{"formula": "CrY2C2", "sg": "C2/m, no. 12", "xc": "r²SCAN", "largest magnetic moment from the spin density integrated over an atomic sphere [μ_B]": 1.03}
{"formula": "Pd6CrTe", "sg": "P4/mmm, no. 123", "xc": "r²SCAN", "ρλ product along the least favorable axis [×10⁻¹⁶ Ω m²]": 18.5}
{"formula": "K3AcNp2S6", "sg": "C2/m", "xc": "HSE", "theoretical minimum direct band gap [eV]": 1.97}
{"formula": "Na8AmSi6O18", "sg": "R-3m", "xc": "r²SCAN", "theoretical minimum direct band gap [eV]": 1.01, "theoretical electronic band gap Eg with SOC included [eV]": 0.59}